Calculated properties

RPBE predicts that lanthanum diffusion in bulk face-centered cubic rhodium (remark: the same calculation in r2SCAN missed its lab check) has an activation energy for migration of the La–vacancy pair on Rh sites of 1.86 eV.